DFT results

a-SiO2 (4.1 OH/nm²), (cyclopentadienyl)trimethoxohafnium adsorbed, surface cell area 1.45 nm² by rev-vdW-DF2//r2SCAN+rVV10 (remark: not checked against measurements; one patch of a glass that a learned potential made; the slab has a lower form) → molecular adsorption energy, E(surface + molecule) − E(surface) − E(molecule) -1.36 eV
β-SiC, Ba at the C position, charge state +4 by PBEsol (remark: from a small supercell, whose images affect the defect strongly) → d(Ba–Si) for the 4 closest Si atoms 2.71 angstrom, k_stretch(Ba–Si) for the 4 nearest Si atoms 7.8 eV/Å²
one Ti atom filling a single Si vacancy in the top atomic layer of the Si-terminated (10-12) facet of TaSi2 by r2SCAN+rVV10 on rescaled rev-vdW-DF2 geometries (remark: the same calculation in rev-vdW-DF2 missed its lab check on pure metals) → energy to replace one silicon atom with titanium using the elemental solids as reservoirs 1.27 eV, ΔE_seg (this site minus the equivalent site at 4.2 Å depth) 0.34 eV
Ga-Zn-O in the amorphous phase (Ga:Zn at. ratio 5:1), O atom (bonded to 2 Ga and 1 Zn at 1.84 to 1.98 Å), undefected host, quenched structure no. 1 by r2SCAN (remark: such values missed their lab check; a learned potential made the glass) → ¹⁷O quadrupolar coupling constant C_Q 6.09 MHz, EFG tensor asymmetry 0.46
the aqueous oxidation of the Si-H bond of SiH(SiH3)2-H (a cluster model of silicon) by ClO⁻, 3 further explicit waters, etchant at 1 mol/L, multistep oxidation by DLPNO-CCSD(T)/CBS//B3LYP-D4 plus ωB97M-V/SMD solvation (remark: this method missed its lab check) → G_rel of the reactant complex (RC) at 25 °C, with the infinitely separated reactants set to zero 43.9 kJ mol⁻¹, Gibbs free energy of the first transition state (Si-O bond formation) relative to the separated reactants at 25 °C 52.9 kJ mol⁻¹, relative Gibbs energy of the intermediate adduct (25 °C, separated reactants taken as zero) 50.2 kJ mol⁻¹, Gibbs energy of the second transition state relative to the separated reactants (H-O forms, Si-H breaks and O-Cl breaks, 25 °C) 92.9 kJ/mol, Gibbs free energy change from the separated reactants to the product complex at 25 °C -362.2 kJ mol⁻¹
Ir(111) with adsorbed CH3NC(CH3)(O)NCH3 by rev-vdW-DF2 → Bader net charge Q_ads -0.67 e, work function change upon adsorption at one adsorbate per 1.03 nm² -1.28 eV, highest harmonic vibrational frequency of the adsorbate 3056 cm^-1
a free-standing (010) film of 6 cation layers cut from polar orthorhombic (Pca21) Hf0.5Zr0.5O2, polar axis c, Hf and Zr in alternate planes, 1×2 cell, bare by one-shot HSE06 on r2SCAN+rVV10 orbitals and geometries (remark: not checked against measurements) → bulk energy of the parent phase with respect to monoclinic P21/c bulk 66.1 meV per cation
orthorhombic TiSi2 (Fddd), Ti-rich by 0.2 at.%, a < b < c by r2SCAN + transition-state theory with r2SCAN vibrations (remark: this method missed its lab check on diffusion in compounds; leaves out a mechanism that could be faster; a lower path may exist) → -d ln D/d(1/kBT) at 300 °C, D being the net-transport (not tracer) diffusivity of Ti along a 3.27 eV, log10 of the mass-transport (non-tracer) diffusion coefficient of Ti along the a axis in cm²/s at 100 °C -46.2, log10 of the mass-transport (non-tracer) diffusion coefficient of Ti along the a axis in cm²/s at 300 °C -30.9, log10 of the mass-transport (non-tracer) diffusion coefficient of Ti along the a axis in cm²/s at 400 °C -26.6, pre-exponential factor of the net-transport (not tracer) diffusion coefficient of Ti along a 0.008 cm²/s, a-axis diffusion activation volume of Ti for net transport, not tracer diffusion 0.52 atomic volumes
attack of aqueous OH⁻ on the SiGe cluster model SiH2(OH)-Si(GeH3)3 with cleavage of the Si–Si bond, 3 additional explicit H₂O, etchant at 1 mol L⁻¹, associative reaction path by ωB97M-V/C-PCM//B3LYP-D4 (remark: this method missed its lab check) → Gibbs energy of activation at 25 °C taken as the largest increase from the reactants or any preceding minimum 46.6 kJ mol⁻¹, per-bond log10 TST rate (rate in s⁻¹) for 1 M etchant at T = 25 °C 4.6
gas-phase reaction ZnMe(NHiPr) → ZnMe(NH2) + propene by r2SCAN-D4//PBE0-D3(BJ) (remark: not checked against measurements) → heat of reaction at 298 K (ΔH, negative if exothermic) 66.0 kJ mol⁻¹
gaseous InBr3(PMe3), name: tribromo(trimethylphosphine)indium by ωB97M-V//ωB97X-D3(BJ) → Br 4p contribution to the orbital from which the electron is removed in vertical ionisation 55 %, P 3p contribution to the orbital from which the electron is removed in vertical ionisation 27 %, C 2p contribution to the orbital from which the electron is removed in vertical ionisation 5 %, P 3s contribution to the orbital from which the electron is removed in vertical ionisation 5 %, H 1s contribution to the orbital from which the electron is removed in vertical ionisation 4 %, r.m.s. radius of the orbital that loses an electron on vertical ionisation 2.7 angstrom
tetragonal Rh2CaGe2 (I4/mmm) by RPBE → unit-cell edge length a 4.2128 angstrom, lattice parameter c 10.5788 angstrom
lithium adatom on freestanding polycrystalline-type graphene with a 21.8° tilt grain boundary of pentagon-heptagon (5-7) dislocations, transition state for permeation through the layer by r2SCAN+rVV10 → atom–sheet distance, measured from the sheet's mid-plane 0.02 angstrom, q_Bader(Li) 0.83 e, shortest Li–C interatomic distance 1.64 angstrom, deformation energy, E_def, of the 2D sheet 0.72 eV
unmodified copper (111), ordered monolayer of the phosphonic acid C11H25O3P (R-PO(OH)2 → RPO3H* + ½ H2, R = undecyl), 4.55 × 10¹⁴ molecules/cm², 1 per cell by rev-vdW-DF2 (remark: this kind of calculation missed its lab check; such tilts were far too large) → chain tilt θt away from the perpendicular to the surface 39 degrees
the gas-phase dissociative ionization e⁻ + Ga(MeCp)Me → Ga(MeCp)⁺ + CH3 + 2 e⁻ by ωB97M-V//ωB97X-D3(BJ) (remark: not checked against measurements) → thermochemical threshold Eth(0 K) 8.11 eV
amorphous MoO3 slab with a surface OH density of 4.1 per nm², modeling the native oxide on molybdenum, reaction MoCl5 → MoCl4* + Cl* at a full inhibitor layer of aniline (bound by aniline + OH* → C6H6N* + H2O; 2.7 per nm²), less one molecule per cell,, surface cell area 1.46 nm² by optB88-vdW//r2SCAN+rVV10 (remark: not checked against measurements; a structure isn't fully relaxed; from a constrained structure, not a true saddle; one patch of a glass that a learned potential made) → transition-state level, with the zero of energy at the separated reactants -0.81 eV, barrier height measured from the adsorbed state 1.09 eV, shift of the transition-state energy by the inhibitor, inhibited less uninhibited surface, each at its best site 0.07 eV
RuAl (Pm-3m), W on Al's site at the antiphase boundary on (112), with a shift of 1/2[11-1], after sliding sideways from the ideal structure by PBEsol on r2SCAN geometries (remark: not checked against measurements; may be too low, as whole planes slid) → ΔE_seg (site adjacent to the fault plane, nearest position, negative = segregation favored) 0.397 eV, E_seg at the most stable site near the fault, negative for binding 0.349 eV
gaseous Ru(chd)⁻, anion of: (1,3-cyclohexadiene)ruthenium by ωB97M-V//ωB97X-D3(BJ) → 2S+1 (ground state) 2
rutile SnO2 (P42/mnm), C at the O position, charge -1, spin 1/2, about C2v symmetry, nucleus: O with 3 Sn at 2.03 to 2.10 Å, 3.0 Å from the atom with the most spin, mean of 4 alike by r2SCAN on HSE06 geometries (remark: in a test radical the isotropic part was over 25% off the all-electron value) → a_iso(¹⁷O) -9.68 MHz, electron–nuclear dipolar coupling constant T for ¹⁷O (A∥ = A_iso + 2T) -2.61 MHz
gas-phase reaction HfCl4 + cyclo[CH2SiH2CH2SiH2] → Hf(CH2SiH2CH2SiH2Cl)Cl3, second reactant: a molecular model of a carbosilane ring of two Si; surface modeled: a low-k organosilicate by transition-state theory with Eckart tunneling on ωB97M-V//ωB97X-D3(BJ) (remark: not checked against measurements; another of the model's groups binds in the highest saddle, which may lie too low) → decadic logarithm of the fraction of reactive collisions in the infinite-pressure limit at 100 °C -19.2, decadic logarithm of the fraction of reactive collisions in the infinite-pressure limit at 200 °C -16.3, decadic logarithm of the fraction of reactive collisions in the infinite-pressure limit at 300 °C -14.4, decadic logarithm of the fraction of reactive collisions in the infinite-pressure limit at 400 °C -13.1
AbA-CaC-AbA-stacked MoSe2/WSe2/WSe2 heterotrilayer (bottom layer first), atomic planes listed from the bottom, A/B/C for anions, layers strained to share one in-plane unit cell by LDA (remark: not checked against measurements) → calculated VBM–CBM gap 1.04 eV
tetragonal WSi2 (I4/mmm), isolated 1.17 nm thick (001) slab, 9 atomic planes, both surfaces ending in Si 1.29 Å above the adjacent W plane as cut by PBEsol + non-self-consistent spin-orbit coupling on rescaled r2SCAN geometries → DOS at EF 0.538 states/(eV atom)
gas-phase fragmentation of the SnCl3(NC4H8)⁻ anion to SnCl3⁻ and neutral NC4H8, ligand: pyrrolidino by ωB97M-V//ωB97X-D3(BJ) (remark: not checked against measurements) → energy change on dissociation at 0 K 0.38 eV
monoclinic ZnGaInO4 (P2/m), H-vacancy pair (H_i–V_Ga), cation-ordered cell, M = 1 μB at charge -1, M = 0 μB at charge -2 by HISS (remark: one charge is never the lowest (negative U); such values missed their lab check) → relaxation energy in charge state -1, from the equilibrium geometry of charge state -2 1.15 eV, Huang–Rhys factor in charge state -1, starting from the geometry of charge state -2 43, effective phonon energy ħΩ in charge state -1, along the -1/-2 configuration coordinate 23 meV, relaxation energy in charge state -2, from the equilibrium geometry of charge state -1 1.43 eV, Huang–Rhys factor in charge state -2, starting from the geometry of charge state -1 45, effective phonon energy ħΩ in charge state -2, along the -1/-2 configuration coordinate 28 meV
SiHCl3 + O → SiCl3 + OH abstraction transition state in the gas phase, triplet channel by ωB97X-D3(BJ) → modulus of the imaginary frequency ω‡ 770 cm^-1, Hirshfeld fragment charge (first reactant) 0.09 e, net spin population (α − β) on the first reactant moiety 0.39
Rh(CH2CHCH2)3* + O* → Rh(CH2CHCH2)2* + CH2CHCH2O* on Rh(111) by r2SCAN+rVV10//rev-vdW-DF2 (remark: this method puts whole depositions too far uphill; the slab's lower magnetic state isn't used) → reaction energy E_rxn, non-interacting separate adsorbates -2.03 eV
the gas-phase reaction SeH(NEtMe) → SeH(NHMe) + C2H4 by ωB97M(2)//PBE0-D3(BJ) (remark: not checked against measurements) → heat of reaction at 298 K (ΔH, negative if exothermic) 89.6 kJ mol⁻¹
clean Mo(110) vs. a-Si3N4, σ(NH2) = 4.3 nm⁻², σ(NH) = 4.3 nm⁻², initial uptake of MoO2Br2 after the inhibitor (dimethylamino)trimethylsilane (100 Pa; a full layer wherever it stays), precursor pressure of 10 Pa by transition-state theory on optB88-vdW//r2SCAN+rVV10 (no better than guessing on published processes) (remark: r2SCAN+rVV10 missed its lab check on sticking probabilities; first steps on ideal surfaces, not a film's selectivity; one patch of a glass that a learned potential made; the slab has a lower form; this approach missed its lab check on selectivity; uptake on Mo(110) may be too high) → log10 of the ratio of the uptake rate on Mo(110) to that on Si3N4 at 250 °C 0.0, log10 of the ratio of the uptake rate on Mo(110) to that on Si3N4 at 400 °C 0.0, log10 of the ratio of the uptake rate on Mo(110) to that on Si3N4 at 550 °C 0.1
gas-phase reaction CH3CH2SH + Si(CH3)(OSiH3)3 → CH4 + Si(OSiH3)3(SCH2CH3), second reactant: a molecular model of a methyl; surface modeled: a low-k organosilicate by ωB97M-V//ωB97X-D3(BJ) (remark: not checked against measurements) → heat of reaction ΔH at 298 K -51.6 kJ mol⁻¹, Gibbs free energy change for the reaction at 100 °C and 1 bar -37.0 kJ mol⁻¹, Gibbs free energy change for the reaction at 200 °C and 1 bar -32.0 kJ mol⁻¹, Gibbs free energy change for the reaction at 300 °C and 1 bar -26.6 kJ mol⁻¹, Gibbs free energy change for the reaction at 400 °C and 1 bar -21.0 kJ mol⁻¹
zincblende Al0.75Sc0.25N with 8.33% Ga cation substitution, stress-free, Al32Sc12Ga4N48 SQS supercell, one configuration by LDA → cell parameter a 4.467 angstrom
a-Si3N4 surface bearing 4.3 NH2 groups and 4.3 NH groups per nm², reaction N-H* + MoO2Cl2 → N-MoO2Cl* + HCl at a full inhibitor layer of 1,2,4-triazole (bound by triazole + NH2* → C2H2N3* + NH3; 3.4 per nm²), 1.16 nm² surface unit cell, gas-phase pressure of 10 Pa by transition-state theory on ωB97M-V//r2SCAN+rVV10 (remark: not checked against measurements; its edge-sharing tetrahedra may be unusually reactive; one patch of a glass that a learned potential made; the slab has a lower form; with estimated vibrations) → Arrhenius activation energy for reaction from the adsorbed state (400 °C) 1.81 eV, log10[k(400 °C)/s⁻¹] for the adsorbed precursor state reacting -0.4, log10 of the probability of reaction per gas-surface collision at 400 °C -8.4
a free-standing (111) film of 3 cation layers cut from cubic (Fm-3m) ZrO2, bare, held to its symmetry by HSE06 on r2SCAN+rVV10 geometries (remark: not checked against measurements; keeps its phase only while its symmetry is held; the k-mesh can miss a band edge) → electron affinity measured from the bulk EC to the mean of the two surface vacuum levels 2.82 eV